a-Ge49Se31In20 by r2SCAN with HSE06's shift (remark: a learned potential made the glass; this method failed a lab check: Tauc gap, between like materials) => calculated optical gap E_opt from Tauc extrapolation 0.439 eV
a-Si0.56Al0.35Zr0.09O1.03N0.53 by r2SCAN with HSE06's shift (remark: a learned potential made the glass) => calculated optical gap E_opt from Tauc extrapolation 4.298 eV, real part of the refractive index at 633 nm 1.800
a-Nb2O5-ZrO2 (molar ratio 40.8:59.2) by r2SCAN with HSE06's shift (remark: a learned potential made the glass) => calculated optical gap E_opt from Tauc extrapolation 4.329 eV, real part of the refractive index at 633 nm 2.177
a-TiO2-SiO2-La2O3-HfO2 (molar ratio 64.5:21.5:7.5:6.5) by r2SCAN with HSE06's shift (remark: a learned potential made the glass) => calculated optical gap E_opt from Tauc extrapolation 4.242 eV, real part of the refractive index at 633 nm 2.144
a-Si0.55B0.31Mg0.14O1.56N0.1 by r2SCAN with HSE06's shift (remark: a learned potential made the glass) => calculated optical gap E_opt from Tauc extrapolation 6.559 eV, real part of the refractive index at 633 nm 1.516
a-Te29Ge27As25Se19 by r2SCAN with HSE06's shift (remark: a learned potential made the glass; this method failed a lab check: Tauc gap, between like materials) => calculated optical gap E_opt from Tauc extrapolation 0.736 eV
a-Se35As29Ge18S18 by r2SCAN with HSE06's shift (remark: a learned potential made the glass; this method failed a lab check: Tauc gap, between like materials) => calculated optical gap E_opt from Tauc extrapolation 1.561 eV
a-SiO2-Al2O3-B2O3 (molar ratio 68.4:16.4:15.1) by r2SCAN with HSE06's shift (remark: a learned potential made the glass) => calculated optical gap E_opt from Tauc extrapolation 6.927 eV, real part of the refractive index at 633 nm 1.500
a-Si0.56Ba0.19B0.13Al0.12O0.74N0.63 by r2SCAN with HSE06's shift (remark: a learned potential made the glass) => calculated optical gap E_opt from Tauc extrapolation 4.650 eV, real part of the refractive index at 633 nm 1.774
a-Si0.6Al0.25B0.15O0.86N0.62 by r2SCAN with HSE06's shift (remark: a learned potential made the glass) => calculated optical gap E_opt from Tauc extrapolation 5.323 eV, real part of the refractive index at 633 nm 1.736
a-ZrO2-La2O3 (molar ratio 73.4:26.6) by r2SCAN with HSE06's shift (remark: a learned potential made the glass) => calculated optical gap E_opt from Tauc extrapolation 5.193 eV, real part of the refractive index at 633 nm 2.120
a-Si0.62Y0.38O0.96N0.57 by r2SCAN with HSE06's shift (remark: a learned potential made the glass) => calculated optical gap E_opt from Tauc extrapolation 4.753 eV, real part of the refractive index at 633 nm 1.910
amorphous Zr57Ti22Y21 oxide by r2SCAN with HSE06's shift (remark: a learned potential made the glass) => calculated optical gap E_opt from Tauc extrapolation 4.434 eV, real part of the refractive index at 633 nm 2.179
amorphous Zr61Ti20La12Hf7 oxide by r2SCAN with HSE06's shift (remark: a learned potential made the glass) => calculated optical gap E_opt from Tauc extrapolation 4.503 eV, real part of the refractive index at 633 nm 2.186
a-Ge30S30Te23Si17 by r2SCAN with HSE06's shift (remark: a learned potential made the glass; this method failed a lab check: Tauc gap, between like materials) => calculated optical gap E_opt from Tauc extrapolation 0.941 eV
a-Se94In6 by r2SCAN with HSE06's shift (remark: a learned potential made the glass; this method failed a lab check: Tauc gap, between like materials) => calculated optical gap E_opt from Tauc extrapolation 1.345 eV
a-Sb50Te28S16Ge6 by r2SCAN with HSE06's shift (remark: a learned potential made the glass; this method failed a lab check: Tauc gap, between like materials) => calculated optical gap E_opt from Tauc extrapolation 0.607 eV
a-ZrO2-Ta2O5-Al2O3 (molar ratio 68.4:25:6.6) by r2SCAN with HSE06's shift (remark: a learned potential made the glass) => calculated optical gap E_opt from Tauc extrapolation 4.918 eV, real part of the refractive index at 633 nm 2.121
a-Ta2O5-TiO2-SiO2 (molar ratio 27.4:42:30.6) by r2SCAN with HSE06's shift (remark: a learned potential made the glass) => calculated optical gap E_opt from Tauc extrapolation 4.374 eV, real part of the refractive index at 633 nm 2.046
a-Si0.74Ba0.26O0.65N0.73 by r2SCAN with HSE06's shift (remark: a learned potential made the glass) => calculated optical gap E_opt from Tauc extrapolation 4.563 eV, real part of the refractive index at 633 nm 1.821
a-Te51As27Ge22 by r2SCAN with HSE06's shift (remark: a learned potential made the glass; this method failed a lab check: Tauc gap, between like materials) => calculated optical gap E_opt from Tauc extrapolation 0.656 eV
amorphous As22Ge12Te66 by r2SCAN with HSE06's shift (remark: a learned potential made the glass; this method failed a lab check: Tauc gap, between like materials) => calculated optical gap E_opt from Tauc extrapolation 0.636 eV
a-Se87Te7As6 by r2SCAN with HSE06's shift (remark: a learned potential made the glass; this method failed a lab check: Tauc gap, between like materials) => calculated optical gap E_opt from Tauc extrapolation 1.318 eV
a-B2O3-Al2O3 (31 mol% Al2O3, balance B2O3) by r2SCAN with HSE06's shift (remark: a learned potential made the glass) => calculated optical gap E_opt from Tauc extrapolation 7.147 eV, real part of the refractive index at 633 nm 1.529
a-Te62Ge22As11Sb5 by r2SCAN with HSE06's shift (remark: a learned potential made the glass; this method failed a lab check: Tauc gap, between like materials) => calculated optical gap E_opt from Tauc extrapolation 0.743 eV
a-B2O3-GeO2-ZrO2-SiO2 (molar ratio 19:27.4:27.4:26.2) by r2SCAN with HSE06's shift (remark: a learned potential made the glass) => calculated optical gap E_opt from Tauc extrapolation 5.692 eV, real part of the refractive index at 633 nm 1.684
amorphous Si55B45 oxynitride with 55% N by r2SCAN with HSE06's shift (remark: a learned potential made the glass) => calculated optical gap E_opt from Tauc extrapolation 4.768 eV, real part of the refractive index at 633 nm 1.730
a-Si0.91B0.09O0.69N0.84 by r2SCAN with HSE06's shift (remark: a learned potential made the glass) => calculated optical gap E_opt from Tauc extrapolation 4.932 eV, real part of the refractive index at 633 nm 1.777
amorphous Hf52Al48 oxynitride with 20% N by r2SCAN with HSE06's shift (remark: a learned potential made the glass) => calculated optical gap E_opt from Tauc extrapolation 4.245 eV, real part of the refractive index at 633 nm 2.040
a-SiO2-Al2O3 (molar ratio 84.4:15.6) by r2SCAN with HSE06's shift (remark: a learned potential made the glass) => calculated optical gap E_opt from Tauc extrapolation 6.706 eV, real part of the refractive index at 633 nm 1.508
a-HfO2-La2O3-Al2O3 (molar ratio 73.4:17.1:9.5) by r2SCAN with HSE06's shift (remark: a learned potential made the glass) => calculated optical gap E_opt from Tauc extrapolation 5.595 eV, real part of the refractive index at 633 nm 2.020
a-Ge42Se31As27 by r2SCAN with HSE06's shift (remark: a learned potential made the glass; this method failed a lab check: Tauc gap, between like materials) => calculated optical gap E_opt from Tauc extrapolation 0.708 eV